C11H16Cl3N5Pd (P-1), N vacancy, site 2i at 0.1 0.8 0.45 | DD-RSH-CAM | transition level above valence band (+1/0) 1.34 eV | transition level below conduction band (+1/0) 4.48 eV | transition level above valence band (0/-1) 4.82 eV | transition level below conduction band (0/-1) 0.99 eV
skutterudite cobalt triarsenide, germanium-for-arsenic substitution (Ge_As) | r2SCAN with HSE06 band edges | transition level above valence band (0/-1) 0.00 eV | transition level below conduction band (0/-1) 0.61 eV
NaI3O8 (P-4), nitrogen-for-oxygen substitution (N_O), 4h site at (0.09, 0.73, 0.14) | HSE06 (remark: further charges may be stable) | transition level above valence band (+3/+2) 1.44 eV | transition level below conduction band (+3/+2) 3.21 eV | transition level above valence band (+2/-1) 1.97 eV | transition level below conduction band (+2/-1) 2.68 eV
wurtzite beryllium oxide, sulfur-for-oxygen substitution (S_O) | HSE06 (remark: further charges may be stable) | transition level above valence band (0/-2) 8.99 eV | transition level below conduction band (0/-2) 0.59 eV
Si5O(PO4)6 (R-3), Cl on O's site, site 18f at 0.06 0.21 0.96 | r2SCAN with HSE06 band edges (remark: further charges may be stable) | transition level above valence band (+1/-1) 4.36 eV | transition level below conduction band (+1/-1) 3.49 eV
MgHgSe2 (P3m1), hydrogen in an interstitial position (H_i) | DD-RSH-CAM | transition level above valence band (+1/0) 1.62 eV | transition level below conduction band (+1/0) 0.00 eV
Ge2SiS4 (P21/c), As on Ge's site, site 4e at 0.03 0.17 0.28 | r2SCAN+rVV10 with HSE06 band edges (remark: further charges may be stable) | transition level above valence band (+1/-1) 1.61 eV | transition level below conduction band (+1/-1) 1.44 eV
beta-silicon nitride, pair made of a boron-for-silicon substitution and a titanium-for-silicon substitution (B_Si–Ti_Si) | HSE06 | transition level above valence band (0/-1) 0.79 eV | transition level below conduction band (0/-1) 4.99 eV | transition level above valence band (-1/-2) 4.08 eV | transition level below conduction band (-1/-2) 1.69 eV
6H-zinc sulphide, zinc vacancy (V_Zn), 2b site (1/3, 2/3, 0.83) | r2SCAN with HSE06 band edges (remark: further charges may be stable) | transition level above valence band (-1/-2) 1.21 eV | transition level below conduction band (-1/-2) 2.18 eV
tetradymite-type Sb2Te2Se (R-3m), nitrogen-for-tellurium substitution (N_Te) | r2SCAN+rVV10 with HSE06 band edges | transition level above valence band (0/-1) 0.00 eV | transition level below conduction band (0/-1) 0.34 eV
monoclinic gallium(III) oxide, pair made of an iron-for-gallium substitution and a zirconium-for-gallium substitution (Fe_Ga–Zr_Ga) | PBE0 | transition level above valence band (+1/0) 3.59 eV
Ba3V2O8 (R-3m), V vacancy | HSE06 (remark: further charges may be stable) | transition level above valence band (+2/+1) 1.67 eV | transition level below conduction band (+2/+1) 3.71 eV | transition level above valence band (+1/-1) 3.16 eV | transition level below conduction band (+1/-1) 2.23 eV | transition level above valence band (-1/-3) 3.63 eV | transition level below conduction band (-1/-3) 1.76 eV
ScAl3C3 (P63/mmc), interstitial Al | r2SCAN with HSE06 band edges (remark: further charges may be stable) | transition level above valence band (+3/+2) 0.73 eV | transition level below conduction band (+3/+2) 0.02 eV | transition level above valence band (+2/+1) 0.74 eV | transition level below conduction band (+2/+1) 0.01 eV | transition level above valence band (+1/0) 0.74 eV | transition level below conduction band (+1/0) 0.00 eV
Na2Cu4S3 (C2/m), magnesium-for-copper substitution (Mg_Cu), Wyckoff 4i, at 0.48 0 0.62 in direct coordinates | r2SCAN with HSE06 band edges (remark: further charges may be stable) | transition level above valence band (+1/-1) 0.74 eV | transition level below conduction band (+1/-1) 0.04 eV
LiTbSe2 (R-3m), terbium vacancy (V_Tb) | HSE06 (remark: further charges may be stable; 4f levels left out) | transition level above valence band (+1/-1) 0.74 eV | transition level below conduction band (+1/-1) 1.57 eV | transition level above valence band (-1/-3) 0.82 eV | transition level below conduction band (-1/-3) 1.48 eV
silica (I-42d), carbon-for-oxygen substitution (C_O) | r2SCAN with HSE06 band edges | transition level above valence band (-1/-2) 7.69 eV | transition level below conduction band (-1/-2) 0.02 eV
CsCdAsSe3 (P21/c), vanadium-for-arsenic substitution | r2SCAN+rVV10 with HSE06 band edges | transition level above valence band (+2/+1) 0.48 eV | transition level below conduction band (+2/+1) 2.35 eV | transition level above valence band (-1/-2) 2.09 eV | transition level below conduction band (-1/-2) 0.74 eV | transition level above valence band (-2/-3) 2.40 eV | transition level below conduction band (-2/-3) 0.43 eV
InGaO3 (R-3), Ga on In's site | r2SCAN with HSE06 band edges | transition level above valence band (+1/0) 0.79 eV | transition level below conduction band (+1/0) 2.62 eV
C2H9BKN (P21/c), boron vacancy (V_B) | r2SCAN+rVV10 with HSE06 band edges | transition level above valence band (+1/0) 2.87 eV | transition level below conduction band (+1/0) 2.15 eV | transition level above valence band (0/-1) 3.84 eV | transition level below conduction band (0/-1) 1.18 eV
BeZnSi2As4 (I-4), Be vacancy | r2SCAN with HSE06 band edges | transition level above valence band (0/-1) 0.22 eV | transition level below conduction band (0/-1) 1.54 eV | transition level above valence band (-1/-2) 0.52 eV | transition level below conduction band (-1/-2) 1.25 eV
YBiSe3 (P21/m), hydrogen in an interstitial position (H_i) | r2SCAN+rVV10 with HSE06 band edges | transition level above valence band (+1/-1) 1.25 eV | transition level below conduction band (+1/-1) 0.67 eV
tin(II) oxysulfate (P-421c), hydrogen in an interstitial position (H_i) | HSE06 | transition level above valence band (+1/-1) 2.78 eV | transition level below conduction band (+1/-1) 1.81 eV
La2O2(O2) (C2/m), chlorine-for-oxygen substitution (Cl_O), Wyckoff 4i, at 0.43 0 0.57 in direct coordinates | r2SCAN with HSE06 band edges | transition level above valence band (+1/0) 1.73 eV | transition level below conduction band (+1/0) 3.55 eV | transition level above valence band (0/-1) 1.75 eV | transition level below conduction band (0/-1) 3.52 eV
hexagonal lanthana, silver-for-lanthanum substitution (Ag_La) | DD-RSH-CAM (remark: further charges may be stable) | transition level above valence band (+2/+1) 1.91 eV | transition level below conduction band (+2/+1) 4.39 eV | transition level above valence band (+1/-2) 2.13 eV | transition level below conduction band (+1/-2) 4.16 eV | transition level above valence band (-2/-4) 5.69 eV | transition level below conduction band (-2/-4) 0.61 eV
Cu3Ga3Te4Se2 (C2), copper vacancy (V_Cu), 4c site (0.04, 0, 0.29) | HSE06 | transition level above valence band (0/-1) 0.03 eV | transition level below conduction band (0/-1) 1.28 eV
C21H14BrClN2 (P-1), bromine vacancy (V_Br) | DD-RSH-CAM | transition level above valence band (0/-1) 3.94 eV | transition level below conduction band (0/-1) 1.43 eV
wurtzite zinc oxide, pair made of a nitrogen-for-oxygen substitution and lithium in an interstitial position (N_O–Li_i) | HSE06 (remark: N_O–Li_i(+4) may not be converged) | transition level above valence band (+4/+1) 0.07 eV | transition level below conduction band (+4/+1) 2.46 eV
IGZO (P2/m), pair made of a tin-for-gallium substitution and an indium vacancy (Sn_Ga–V_In), ordered alloy structure | HSE06 (remark: the host may rearrange around Sn_Ga–v_In(+1); Sn_Ga–v_In(-1) can rearrange into a lower defect; Sn_Ga–v_In can rearrange into a lower defect) | transition level above valence band (+1/-1) 1.14 eV | transition level below conduction band (+1/-1) 1.85 eV
β-tantalum oxynitride, nitrogen vacancy (V_N) | DD-RSH-CAM | transition level above valence band (+3/+1) 1.91 eV | transition level below conduction band (+3/+1) 1.47 eV
CaY2ZrO6 (R3), zirconium vacancy (V_Zr) | HSE06 | transition level above valence band (-2/-4) 2.35 eV | transition level below conduction band (-2/-4) 3.87 eV
PtTeSe4 (C2/m), arsenic-for-selenium substitution (As_Se), Wyckoff 4i, at 0.38 0 0.09 in direct coordinates | HSE06 | transition level above valence band (0/-1) 0.00 eV | transition level below conduction band (0/-1) 0.43 eV
Ag2BeGeS4 (I-4), nitrogen-for-sulfur substitution (N_S) | r2SCAN with HSE06 band edges | transition level above valence band (0/-1) 0.74 eV | transition level below conduction band (0/-1) 1.91 eV